According to BEEF-vdW, orthorhombic Pb₅Se₄Te (Immm, #71) (remark: doubtful: it includes the strain energy of another functional's geometry) has a formation energy of -0.54 eV/atom. According to SOGGA, tetragonal Y-Rh-Zn compound YRh₂Zn₄ (P4₂/mnm, #136) (remark: doubtful: it includes the strain energy of another functional's geometry) has a formation energy of -0.41 eV/atom. At the PBEsol+D3(BJ) level, orthorhombic AuHg₂InS₄ (gold mercury indium sulfide) (Pmn2₁, #31) (remark: doubtful: it includes the strain energy of another functional's geometry) shows a formation energy of -0.31 eV/atom. According to HSE, orthorhombic MgZnSe₂ (magnesium zinc selenide) (Pmc2₁, #26) has a formation energy of -1.13 eV/atom. At the GGA-PBEsol level, AgAuCu2In8 (I4/mmm) shows a formation energy of -0.08 eV/atom. According to SevenNet-0 (machine-learned potential), tetragonal MnSi₂ (manganese disilicide) (I4/mmm, #139) has a formation energy of -0.43 eV/atom. At the r²SCAN level, rhombohedral Ga₇As₅Sb₂ (R3m, #160) shows a formation energy of -0.36 eV/atom. According to MACE-MPA-0 (machine-learned potential), Pb2Sn8SeSTe8 (Cmmm) has a formation energy of -0.35 eV/atom. At the r2SCAN+SOC level, LaAg2Sn2 (I4/mmm) shows a formation energy of -0.48 eV/atom. At the HSE level, rhombohedral Bi₂LaAlO₆ (bismuth lanthanum aluminum oxide) (R3, #146) shows a formation energy of -2.12 eV/atom. According to GGA-PBEsol, cubic Nb-Mo compound NbMo₃ (Fm-3m, #225) has a formation energy of -0.09 eV/atom. At the GGA-PBEsol level, Zr5S4 (I4/m) shows a formation energy of -1.43 eV/atom. According to PET-OMAD-S (machine-learned potential), PbCd3S4 (Cm) has a formation energy of -0.54 eV/atom. According to SevenNet-0 (machine-learned potential), monoclinic Co-Pd-Ni compound Co₂Pd₂Ni₅ (C2/m, #12) has a formation energy of 0.09 eV/atom. At the rev-vdW-DF2 level, a 2D sheet of monoclinic SnTaVS₆ (tin tantalum vanadium sulfide) (Cm, #8) (1 layer) shows a formation energy of -0.79 eV/atom. According to revTPSS, monoclinic NiAgRuCu₂Al₅ (Cm, #8) (remark: doubtful: it includes the strain energy of another functional's geometry) has a formation energy of -0.26 eV/atom. According to SevenNet-l3i5 (machine-learned potential), TlCdAsBr6 (P312) has a formation energy of -0.77 eV/atom. At the GGA-PBEsol level, Ca8RhAg2 (C2/m) shows a formation energy of -0.18 eV/atom. According to SevenNet-l3i5 (machine-learned potential), rhombohedral Mn-Fe-Ni compound MnFeNi₂ (R3m, #160) has a formation energy of 0.02 eV/atom. At the DFT-LDA level, TaSn3Te4S2Se2 (Pm) (remark: doubtful: it includes the strain energy of another functional's geometry) shows a formation energy of -0.31 eV/atom. According to rVV10, monoclinic VSnPtSe₆ (vanadium tin platinum selenide) (Cm, #8) has a formation energy of -0.39 eV/atom. According to optB88-vdW, Ta2PdS6 (C2/m) (remark: doubtful: it includes the strain energy of another functional's geometry) has a formation energy of -1.02 eV/atom. At the rev-vdW-DF2 level, monoclinic Pd-Au-Sn compound Pd₄AuSn (C2/m, #12) (remark: doubtful: it includes the strain energy of another functional's geometry) shows a formation energy of -0.24 eV/atom. At the PET-MAD-S 1.6 (machine-learned potential) level, orthorhombic CsPbIBr₂ (cesium lead iodide dibromide) (Pmn2₁, #31) shows a formation energy of -1.53 eV/atom. At the GGA-PBEsol level, monoclinic AlYO₃ (aluminum yttrium oxide) (C2/m, #12) shows a formation energy of -3.31 eV/atom. As measured, AlYO3 (perovskite, Pnma) has a formation enthalpy of -1813.4 kJ/mol (298 K). According to rVV10, a 2D sheet of hexagonal TiTe₂ (titanium ditelluride) (P6₃mc, #186) (1 layer) has a formation energy of -0.53 eV/atom. At the r²SCAN level, monoclinic Sc₆N₅ (scandium nitride) (C2/m, #12) shows a formation energy of -2.02 eV/atom. At the r²SCAN level, cubic Mg-Ti-Ir-Ga compound MgTiIrGa (F-43m, #216) shows a formation energy of -0.64 eV/atom. At the r²SCAN level, tetragonal Sc-V-Au compound ScVAu₄ (P4/mmm, #123) shows a formation energy of -0.51 eV/atom. According to PET-OMAD-S+D3(BJ) (machine-learned potential), orthorhombic GaAl₂PSb₂ (Imm2, #44) has a formation energy of -0.14 eV/atom. According to PET-OMat-S (machine-learned potential), tetragonal W-Mo compound W₅Mo₄ (I4/mmm, #139) has a formation energy of -0.01 eV/atom. At the HSE level, KSn2Se4 (Cm) shows a formation energy of -0.68 eV/atom.